mBEEF predicts that PtLi2In (P4/mmm) has an average volume per atom of 15.3 Å3/atom.

r²SCAN+rVV10 predicts that GeBi2SeTe3 (R3m) (+1.2% biaxial strain in the (11-20) plane) has a lowest optical phonon frequency at Γ (imaginary shown as negative) of 28.53 cm^-1.

r²SCAN predicts that VRu (P4/nmm) has an ab-plane electron-phonon resistivity at 300 K of 21.55 micro-ohm cm, a phonon-limited electrical resistivity ρc at 300 K of 42.40 micro-ohm cm, a λ of 0.723 and a conduction-electron mean free path at 300 K of 3.976 nm.

PBEsol predicts that Ge3SiC4 (Pm) has a ΔEf of 0.76 eV per atom.

PBEsol predicts that Cs2SrCaI2Br4 (I4/mmm) has a harmonic mean of the directional hole effective masses of 1.222 m₀.

r²SCAN predicts that AgCd2AlTe4 (I-42m) (remark: without LO-TO splitting) has an ω_max(Γ) of 298 cm^-1.

PBEsol gives Cd5SSe4 (R3m) (remark: doubtful) a lattice thermal conductivity κL along c at 300 K of 6.914 W/mK.

PBEsol gives Ti3TaIn2 (P4/mmm) a bulk resistivity × MFP, basal plane of 13.52 10⁻¹⁶ Ω m², a Poisson's ratio νH in the Hill approximation of 0.302, a longitudinal wave speed cL in a polycrystal of 4.753 km/s, a S-wave velocity of the polycrystalline material of 2.533 km/s and an elastic Debye temperature θD of 321.2 K.